{"compound": "baddeleyite-type hafnium oxide", "system": "barium–copper complex (Ba_Hf–Cuᵢ), lowest formation energy configuration for each q", "method": "HSE06 hybrid DFT", "remark": "not checked against measurements", "E_f(strained) − E_f(unstrained) for q = -1 at EF = E_VBM, hydrostatic ΔV/V0 = -1.5% [meV]": 441, "E_f(strained) − E_f(unstrained) for q = -1 at EF = E_VBM, hydrostatic ΔV/V0 = +1.5% [meV]": -466, "ΔE_form (+2% biaxial strain, (001) plane, q = -1, EF at VBM) [meV]": -1020, "ΔE^f (q = -1, EF = Ev, σ ∥ [100], ε = -1%) [meV]": 185, "ΔE^f (q = -1, EF = Ev, σ ∥ [100], ε = +1%) [meV]": -196}
{"compound": "4H-SiC", "space_group": "P63mc", "system": "Mg on Si's site next to Si on C's site, in its lowest form at each charge", "method": "HSE06 hybrid DFT", "remark": "not checked against measurements", "E_f(strained) − E_f(unstrained) for q = -1 at EF = E_VBM, hydrostatic ΔV/V0 = -1.5% [meV]": 440, "E_f(strained) − E_f(unstrained) for q = -1 at EF = E_VBM, hydrostatic ΔV/V0 = +1.5% [meV]": -434, "ΔE_form (-2% biaxial strain, (001) plane, q = -1, EF at VBM) [meV]": 1340, "ΔE_form (+2% biaxial strain, (001) plane, q = -1, EF at VBM) [meV]": -1468, "change in defect formation energy at -1% strain under uniaxial stress along [100] for charge state -1, most favorable orientation, Fermi level at the VBM [meV]": 206, "change in defect formation energy at +1% strain under uniaxial stress along [100] for charge state -1, most favorable orientation, Fermi level at the VBM [meV]": -316}